Calculated properties

Calculations on orthorhombic ScGa₂AlN₄ (#25) with DD-PBE0 yield a calculated energy gap of 3.91 eV.
With r²SCAN, we obtain for LiAgGa2Se3Te (P1) an average volume per atom of 25.6 A^3/atom.
With r2SCAN+SOC, we obtain for HfZr4 (I4/m) an electronic density of states near the Fermi level (within about 0.2 eV) of 1.418 states/eV per atom.
Calculations on orthorhombic SnHf₂SiO₈ (#65) with r²SCAN yield a mass density of 7.865 g/cc, an average nearest-neighbor distance ⟨dNN⟩ of 1.910 Å, a lattice parameter a of 6.556 Å, a lattice constant b of 6.600 Å, a length of lattice vector c of 6.165 Å and an avg. NN distance at the Hf site (6 neighbors) of 2.064 Å.
Calculations on In4AlN2As3 (R3m) with SCAN+rVV10 yield an electronic density of states near the Fermi level (within about 0.2 eV) of 0.100 states/eV per atom.
Calculations on chalcopyrite CdSiAs₂ with HSE yield a minimum optical phonon frequency ω_min at the Γ point (imaginary modes negative) of 52.57 cm-1.
Calculations on orthorhombic Nb₃Mo₃NiAl (#25) with PET-OMat-S (machine-learned potential) yield a minimum optical phonon frequency ω_min at the Γ point (imaginary modes negative) of 96.40 cm-1.
With TASK, we obtain for monoclinic Zr₂SnS₆ (#12) a reciprocal of the direction-averaged inverse hole effective mass of 1.021 m_e.
With GGA-PBEsol, we obtain for orthorhombic Lu₃TaO₇ (#20) (remark: without LO-TO splitting) a highest phonon wavenumber at q = 0 (without LO–TO splitting) of 895 cm-1.
With HSE, we obtain for orthorhombic Ga₃PAsSb (#21) an E_f of -0.36 eV/atom.
With HSE, we obtain for In2GaAsSb2 (P-4m2) a calculated minimum direct band gap of 0.186 eV.
With PET-MAD-S 1.6 (machine-learned potential), we obtain for monoclinic HgSnZn₂Te₄ (#12) an isotropic shear modulus μ (Hill approximation) of 21.73 GPa, a VRH-averaged elastic modulus E of 56.54 GPa, a Poisson's ratio νH in the Hill approximation of 0.301, a polycrystalline P-wave velocity of 3.196 km s⁻¹, a transverse wave speed cT in a polycrystalline solid of 1.706 km s⁻¹ and a Debye temperature from elastic constants of 189.8 K.